{"formula": "the reaction Al(CH3)Cl* → AlCl* + CH3* on Co(0001)", "xc": "optB88-vdW//rev-vdW-DF2", "remark": "the same calculation in rev-vdW-DF2 missed its lab check", "activation barrier from the adsorbed reactant [eV]": 0.42}
{"formula": "(OH + H)/Ge(100)-(2×1) with one pair on every dimer and all pairs oriented alike along the row", "case": "band of the symmetric N-C stretch of CH3 bonded to N (3 modes per cell) at the reacting site after the step O-H* + Hf(NMe2)4 → O-Hf(NMe2)3* + HNMe2, 1.3 nm² surface cell", "xc": "rev-vdW-DF2", "remark": "the product may have lower forms", "harmonic wavenumber (intensity-weighted mean) [cm-1]": 936}